First-principles data

Calculations on an O atom (bonded to 1 In, 1 Ga and 1 Zn; 2.64 Å from the defect) at an O vacancy (charge +2; the missing O was bonded to 2 In, 1 Ga and 1 Zn; nearest metals Ga at 2.0 Å, Zn at 2.0 Å, In at 2.2 Å, In at 2.7 Å and In at 2.8 Å) in low-density a-InGaZnO₄ (ρ = 5.53 g/cm³) with DFT-r2SCAN (remark: such values missed their lab check; a learned potential made the glass) yield a quadrupole coupling C_Q of ¹⁷O of 5.76 MHz and a field-gradient asymmetry η of 0.34.
Calculations on an O atom (bonded to 3 In and 1 Ga; 3.78 Å from the defect) at an O vacancy (charge 0; the missing O was bonded to 3 In and 1 Zn; nearest metals Zn at 1.8 Å, In at 1.9 Å, In at 2.1 Å, In at 2.2 Å and In at 3.6 Å) in amorphous 2:1:1 indium-gallium-zinc oxide with DFT-r2SCAN (remark: such values missed their lab check; a learned potential made the glass; includes a lasting rearrangement of the glass; the sign means little, as η is near 1) yield a quadrupole coupling C_Q of ¹⁷O of 2.03 MHz and a field-gradient asymmetry η of 0.91.